Compound & Symmetry & Functional & Remark & E$_{form}$ [eV/atom] & experimental value \\
\hline
HP3-S$_2$Si & - & r²SCAN+D4 & - & -0.81 & S2Si (Ibam): formation enthalpy = -250.6 kJ/mol (298 K) \\
Pd$_2$Si$_4$TiV & P4/mmm, no. 123 & LAK & - & -0.23 & - \\
ordered Hf$_{0.5}$Ti$_{1.5}$CN & I4/mmm, no. 139 & mBEEF & - & -1.40 & - \\
InPdPtY & F$\bar{4}$3m, no. 216 & PET-OMat-S (machine-learned potential) & - & -0.89 & - \\
LiRuP2O6 & R3 & HSE06 hybrid DFT & doubtful: it relaxed to a cell whose proportions differ from the given one's by over 8% & -1.49 & - \\
CuNi$_2$Ta & Pmmm, no. 47 & DFT-LDA & doubtful: it includes the strain energy of another functional's geometry & -0.14 & - \\
GaLiS$_4$Zn$_2$ & I$\bar{4}$2m, no. 121 & DFT (PBEsol) & - & -0.93 & - \\
CdPbSeTe & P3m1, no. 156 & SCAN+rVV10 & - & -0.36 & - \\
Cu$_3$NaO$_2$ & P$\bar{3}$m1, no. 164 & DFT (PBEsol) & doubtful: two programs disagree under PBEsol & -0.58 & - \\
BiLiS$_2$ & R$\bar{3}$m, no. 166 & r²SCAN+D4 & - & -0.75 & - \\
NS$_3$Y$_4$ & I4/mmm, no. 139 & HSE06 hybrid DFT & - & -2.02 & - \\
Al7P5Sb2 & R3m & r²SCAN+SOC & doubtful: it includes the strain energy of another functional's geometry & -0.54 & - \\